Computed values

PBEsol predicts that Hg2Cd4SeTe5 [P3m1] has a Hill shear modulus of 13.71 GPa, a VRH Young's modulus of 37.13 GPa, an elastic stiffness c11 of 64.97 GPa, an elastic stiffness c12 of 33.75 GPa, an elastic stiffness c13 of 29.10 GPa and an elastic stiffness c33 of 68.36 GPa.
PET-OMat-S+D3(BJ) (machine-learned potential) predicts that tetragonal SrCsP [#129] has a Hill shear modulus of 8.41 GPa, a VRH Young's modulus of 22.15 GPa, an elastic stiffness c11 of 36.15 GPa, an elastic stiffness c12 of 8.96 GPa, an elastic stiffness c13 of 13.51 GPa and an elastic stiffness c33 of 37.37 GPa.